First-principles data

- GeCl$_3$–OGeH$_3$ + H2O (aqueous Ge–O cleavage, GeO$_2$ cluster model), 3 further explicit waters, in pure water, associative path: r2SCAN-D4/SMD//B3LYP-D4 (remark: this method missed its lab check) G$_{rel}$ of the reactant complex (RC) at 25 °C, with the infinitely separated reactants set to zero 26.3 kJ/mol, Gibbs free energy of the first intermediate (adduct) relative to the separated reactants at 25 °C 16.5 kJ/mol, free energy of the hydrogen-transfer transition state TS2 with respect to the isolated reactants at 25 °C 19.9 kJ/mol, second-intermediate free energy referenced to the free reactants (adduct, 25 °C) 16.4 kJ/mol, relative Gibbs energy of intermediate 3 (adduct, 25 °C, separated reactants = 0) 21.3 kJ/mol, ΔG of the product complex vs. separated reactants (25 °C) 19.8 kJ/mol
- the aqueous cleavage of the Si-O bond of Si(OH)2F-OSi(OH)3 (a cluster model of SiO2) by NH2O⁻, 3 further explicit waters, etchant at 1 mol/L, associative path: LC-ωPBE-D3(BJ)/SMD//B3LYP-D4 (remark: this method missed its lab check) G$_{rel}$ of the reactant complex (RC) at 25 °C, with the infinitely separated reactants set to zero -43.6 kJ/mol, activation free energy ΔG‡ from the isolated reactants to TS1 at 25 °C (H transfer with formation of the Si-O bond) -16.8 kJ/mol, ΔG(separated reactants → intermediate adduct) at 25 °C -39.5 kJ/mol, ΔG$_{TS2}$ relative to the free reactants (Si-O breaking, T = 25 °C) 19.1 kJ/mol, ΔG of the product complex vs. separated reactants (25 °C) -19.8 kJ/mol
- reaction in which Cl$_2$ oxidizes the Si-Si bond of the silicon model cluster SiH$_2$(SiH$_3$)-SiH$_3$ in water, 3 further explicit waters, etchant at 1 mol/L, one-step oxidation: PBE0-D3(BJ)/SMD//B3LYP-D4 (remark: this method missed its lab check) G$_{rel}$ of the reactant complex (RC) at 25 °C, with the infinitely separated reactants set to zero 24.5 kJ/mol, Gibbs energy of the transition state relative to the separated reactants (Si-O forms, Si-Cl forms, Si-Si breaks, Cl-Cl breaks and 2 H transfers, 25 °C) 86.0 kJ/mol, ΔG of the product complex vs. separated reactants (25 °C) -334.7 kJ/mol
- the aqueous cleavage of the Si-O bond of SiH(OSiH3)2-OSiH3 (a cluster model of hydrogen silsesquioxane) by H3PO4, 3 further explicit waters, etchant at 1 mol/L, associative path: ωB97M-V/SMD//B3LYP-D4 (remark: this method missed its lab check) G$_{rel}$ of the reactant complex (RC) at 25 °C, with the infinitely separated reactants set to zero 33.2 kJ/mol, ΔG‡(TS1) vs. separated reactants (Si–O formation, 25 °C) 76.9 kJ/mol, ΔG(separated reactants → intermediate adduct) at 25 °C 72.2 kJ/mol, ΔG of the product complex vs. separated reactants (25 °C) 28.3 kJ/mol
- the aqueous cleavage of the Si-Ge bond of Si(GeH3)F2-GeH3 (a cluster model of SiGe) by F⁻, 3 further explicit waters, etchant at 1 mol/L, associative path: LC-ωPBE-D3(BJ)/SMD//B3LYP-D4 (remark: this method missed its lab check) G$_{rel}$ of the reactant complex (RC) at 25 °C, with the infinitely separated reactants set to zero 35.4 kJ/mol, Gibbs free energy of the first intermediate (adduct) relative to the separated reactants at 25 °C 1.1 kJ/mol, ΔG$_{TS2}$ relative to the free reactants (Si-Ge breaking, T = 25 °C) 65.2 kJ/mol, relative Gibbs energy ΔG of INT2 (bond cleaved, incoming group bound to the central atom, 25 °C, separated reactants as zero) 55.8 kJ/mol, relative Gibbs energy of IM3 at 25 °C (bond broken, new group bound to the center, separated reactants = 0) 42.2 kJ/mol, ΔG(TS4) vs. separated reactants (2 H transfers, 25 °C) 40.7 kJ/mol
- aqueous In(OH)$_2$(H$_2$O)-NHIn(OH)$_2$(H$_2$O) + HCl reaction (In–N cleavage, InN cluster model), 3 further explicit waters, etchant at 1 mol/L, its parts already together, a path on which the metal first binds the new group: ωB97M-V/SMD//B3LYP-D4 (remark: this method missed its lab check; includes the metal's uptake of water; the metal may hold too few waters; forms with a further bridge, which can be much lower, were left out) G$_{rel}$ of the reactant complex (RC) at 25 °C, with the infinitely separated reactants set to zero -83.9 kJ/mol, G(intermediate) − G(separated reactants) at 25 °C (bond intact, new non-aqua ligand on the metal) -101.3 kJ/mol, ΔG$_{TS2}$ relative to the free reactants (In-N breaking, T = 25 °C) -41.8 kJ/mol, ΔG of the product complex vs. separated reactants (25 °C) -93.9 kJ/mol
- Si–C scission (cluster: Si(OSiH$_3$)$_2$(OH)-CH$_3$, model for: low-k OSG, etchant: HF, solvent: water), 3 further explicit waters, etchant at 1 mol/L, associative path: PBE0-D3(BJ)/SMD//B3LYP-D4 (remark: this method missed its lab check) G$_{rel}$ of the reactant complex (RC) at 25 °C, with the infinitely separated reactants set to zero 21.9 kJ/mol, Gibbs energy change at 25 °C on going from the separated reactants to transition state 1 (Si-F formation accompanied by 2 H transfers) 70.2 kJ/mol, ΔG(separated reactants → intermediate adduct) at 25 °C 63.8 kJ/mol, Gibbs energy of the Si–C cleavage/H-transfer transition state (TS2) at 25 °C measured from the reactants at infinite separation 169.5 kJ/mol, ΔG of the product complex vs. separated reactants (25 °C) -76.1 kJ/mol
- Ge–Si oxidation by H$_2$O$_2$(aq) in SiGe modeled as the GeH(OH)$_2$-SiH$_3$ cluster, 3 further explicit waters, etchant at 1 mol/L, multistep oxidation: ωB97M-V/C-PCM//B3LYP-D4 (remark: this method missed its lab check) G$_{rel}$ of the reactant complex (RC) at 25 °C, with the infinitely separated reactants set to zero 18.8 kJ/mol, relative Gibbs free energy of Int1 (bond unbroken, 25 °C, separated reactants = 0) 81.0 kJ/mol, G(TS2) − G(separated reactants) for Ge–Si bond breaking with H transfer at 25 °C 86.6 kJ/mol, free energy of INT2 (bond broken, no replacement group bound) with respect to the isolated reactants at 25 °C 16.5 kJ/mol, Gibbs energy of the third intermediate relative to the separated reactants (with the bond broken and nothing in its place, 25 °C) 26.1 kJ/mol, Gibbs energy of the fourth transition state relative to the separated reactants (Si-O breaks and 3 H transfers, 25 °C) 52.0 kJ/mol
- Ge–Si oxidation by H$_2$O$_2$(aq) in SiGe modeled as the Ge(GeH$_3$)(SiH$_3$)(OH)-SiH$_3$ cluster, 3 further explicit waters, etchant at 1 mol/L, multistep oxidation: r2SCAN-D4/SMD//B3LYP-D4 (remark: this method missed its lab check) G$_{rel}$ of the reactant complex (RC) at 25 °C, with the infinitely separated reactants set to zero 16.9 kJ/mol, Gibbs energy change at 25 °C on going from the separated reactants to transition state 1 (Si-O formation accompanied by 2 H transfers) 67.3 kJ/mol, relative Gibbs free energy of Int1 (bond unbroken, 25 °C, separated reactants = 0) 48.1 kJ/mol, free energy of INT2 (bond broken, no replacement group bound) with respect to the isolated reactants at 25 °C 48.2 kJ/mol, Gibbs energy of the third transition state relative to the separated reactants (Ge-O forms and O-O breaks, 25 °C) 53.7 kJ/mol, ΔG of the product complex vs. separated reactants (25 °C) -422.1 kJ/mol
- the aqueous cleavage of the Y-O bond of Y(OH)2(H2O)-OSi(OH)3 (a cluster model of a silicate of Y) by HF2⁻, 3 further explicit waters, etchant at 1 mol/L, a path on which the metal first binds the new group: ωB97M-V/C-PCM//B3LYP-D4 (remark: this method missed its lab check; includes the metal's uptake of water; the metal may hold too few waters; forms with a further bridge, which can be much lower, were left out) G$_{rel}$ of the reactant complex (RC) at 25 °C, with the infinitely separated reactants set to zero -101.9 kJ/mol, ΔG‡(TS1) vs. separated reactants (Y–F formation, 25 °C) -97.1 kJ/mol, ΔG of the first intermediate (bond unbroken, new non-aqua ligand on the metal) vs. separated reactants at 25 °C -135.7 kJ/mol, Gibbs free energy of TS2 (Y–F bond formation) relative to the separated reactants at 25 °C -97.5 kJ/mol, G(INT2) − G(separated reactants) at 25 °C (bond intact, new non-aqua ligand on the metal) -155.7 kJ/mol, Gibbs free energy of TS3 (2 H transfers) relative to the separated reactants at 25 °C -135.8 kJ/mol
- H$_2$O$_2$-mediated oxidation of the SiGe model compound SiH$_2$(GeH$_3$)–H at the Si–H bond in water, 3 further explicit waters, etchant at 1 mol/L, multistep oxidation: LC-ωPBE-D3(BJ)/SMD//B3LYP-D4 (remark: this method missed its lab check) G$_{rel}$ of the reactant complex (RC) at 25 °C, with the infinitely separated reactants set to zero 29.0 kJ/mol, ΔG(separated reactants → intermediate adduct) at 25 °C 106.0 kJ/mol, Gibbs free energy change from the free reactants to the second transition state (H–O bond forms as the Si–H and O–O bonds break) at 25 °C 160.8 kJ/mol, ΔG of the product complex vs. separated reactants (25 °C) -393.6 kJ/mol
- Si(OH)$_2$F–OSiH$_3$ + H2O (aqueous Si–O cleavage, SiO$_2$ cluster model), 3 further explicit waters, in pure water, associative path: ωB97M-V/SMD//B3LYP-D4 (remark: this method missed its lab check) G$_{rel}$ of the reactant complex (RC) at 25 °C, with the infinitely separated reactants set to zero 9.4 kJ/mol, ΔG‡(TS1) vs. separated reactants (Si–O formation, 25 °C) 33.7 kJ/mol, Gibbs free energy of the first intermediate (adduct) relative to the separated reactants at 25 °C 26.2 kJ/mol, second-intermediate free energy referenced to the free reactants (adduct, 25 °C) 47.5 kJ/mol, G(TS3, H transfer) − G(isolated reactants) at 25 °C 50.0 kJ/mol, relative Gibbs energy of intermediate 3 (adduct, 25 °C, separated reactants = 0) 49.7 kJ/mol
- aqueous oxidation of the Si-H bond of Si(SiH3)3-H (a cluster model of silicon) by H2O2 with H3O⁺, 3 further explicit waters, etchant at 1 mol/L, its parts already together, one-step oxidation: ωB97M-V/SMD//B3LYP-D4 (remark: this method missed its lab check) G$_{rel}$ of the reactant complex (RC) at 25 °C, with the infinitely separated reactants set to zero 24.3 kJ/mol, ΔG of the product complex vs. separated reactants (25 °C) -383.0 kJ/mol
- the aqueous cleavage of the Ga-N bond of Ga(OH)2(H2O)-NH2 (a cluster model of GaN) by H3PO4, 3 further explicit waters, etchant at 1 mol/L, a path on which the metal first binds the new group: LC-ωPBE-D3(BJ)/SMD//B3LYP-D4 (remark: this method missed its lab check; includes the metal's uptake of water; the metal may hold too few waters) G$_{rel}$ of the reactant complex (RC) at 25 °C, with the infinitely separated reactants set to zero 0.3 kJ/mol, Gibbs energy change at 25 °C on going from the separated reactants to transition state 1 (Ga-O formation accompanied by 2 H transfers) 20.6 kJ/mol, G(intermediate) − G(separated reactants) at 25 °C (bond intact, new non-aqua ligand on the metal) -24.8 kJ/mol, ΔG$_{TS2}$ relative to the free reactants (Ga-N breaking, T = 25 °C) 32.0 kJ/mol, ΔG of the product complex vs. separated reactants (25 °C) -26.6 kJ/mol
- Si–Si bond-breaking reaction of F⁻ with Si(SiH$_3$)(SnH$_3$)(OH)-SiH$_3$, a cluster model for SiGeSn, in water, 3 further explicit waters, etchant at 1 mol/L, associative path: ωB97M-V/SMD//B3LYP-D4 (remark: this method missed its lab check) G$_{rel}$ of the reactant complex (RC) at 25 °C, with the infinitely separated reactants set to zero 20.2 kJ/mol, ΔG‡(TS1) vs. separated reactants (Si–F formation, 25 °C) 36.8 kJ/mol, Gibbs free energy of the first intermediate (adduct) relative to the separated reactants at 25 °C 15.1 kJ/mol, Gibbs free energy of TS2 (Si–Si bond cleavage) relative to the separated reactants at 25 °C 68.1 kJ/mol, relative Gibbs energy ΔG of INT2 (bond cleaved, incoming group bound to the central atom, 25 °C, separated reactants as zero) 56.0 kJ/mol, G(TS3, H transfer) − G(isolated reactants) at 25 °C 56.0 kJ/mol
- Si–N bond cleavage by aqueous HF$_2$⁻ in the silicon nitride cluster model SiH(OH)$_2$-NHSiH$_3$, 3 further explicit waters, etchant at 1 mol/L, associative path: DLPNO-CCSD(T)/CBS//B3LYP-D4 plus ωB97M-V/SMD solvation (remark: this method missed its lab check) G$_{rel}$ of the reactant complex (RC) at 25 °C, with the infinitely separated reactants set to zero 17.0 kJ/mol, ΔG‡(TS1) vs. separated reactants (Si–F formation, 25 °C) 51.4 kJ/mol, Gibbs free energy of the first intermediate (adduct) relative to the separated reactants at 25 °C 34.2 kJ/mol, G$_{rel}$ of the 2nd TS (2 H transfers, T = 25 °C, zero at isolated reactants) 65.4 kJ/mol, second-intermediate free energy referenced to the free reactants (adduct, 25 °C) -0.2 kJ/mol, ΔG of the product complex vs. separated reactants (25 °C) -21.0 kJ/mol